Computed values

formula & space group & method & modulus of rigidity [GPa] & Young's modulus E [GPa] & Poisson's ratio (μ) & density [g/cc] & bulk modulus under hydrostatic loading [GPa] & universal elastic anisotropy (A$_U$) \\
\hline
Cs2NiP2S6 & P21/c & r²SCAN+rVV10 & 11.8 & 30.0 & 0.27 & 3.38 & 20.4 & 1.8 \\
ZrTi$_2$H$_4$ & Fd-3m, cubic & r2SCAN meta-GGA & 73.8 & 188 & 0.27 & 4.73 & 138 & 0.01 \\
CaZn2GaSi & I-4m2 & r2SCAN meta-GGA & 35.4 & 90.7 & 0.28 & 4.90 & 68.6 & 0.19 \\
Ca3Co3N5 & P-1 & r2SCAN meta-GGA & 55.0 & 143 & 0.30 & 4.33 & 115 & 0.47 \\
Mg$_5$In$_6$Al & Immm, orthorhombic & r2SCAN meta-GGA & 17.7 & 47.3 & 0.34 & 5.17 & 48.0 & 0.18 \\
AsS$_2$ & P2$_1$, monoclinic & r²SCAN+rVV10 & 12.3 & 30.0 & 0.22 & 3.39 & 17.7 & 1.2 \\
Mo$_2$Co$_3$Ir$_3$ & Pm, monoclinic & r2SCAN meta-GGA & 143 & 367 & 0.28 & 14.9 & 280 & 0.18 \\
Sc4C2P & Cmcm & r2SCAN meta-GGA & 84.7 & 207 & 0.23 & 3.55 & 126 & 0.14 \\